Calculated properties

r2SCAN on HSE06 geometries gives substitutional Ti on the Si site complexed with a C-site vacancy in 4H-silicon carbide (space group P63mc, no. 186) (4H, charge state -1, S = 1/2, hexagonal C and quasi-cubic Si sites, approximately Cs symmetry) a total spin-up minus spin-down population of the C atoms of 0.27 electrons, a total spin-up minus spin-down population of the Si atoms of 0.43 electrons and a total spin-up minus spin-down population of the Ti atoms of 0.30 electrons.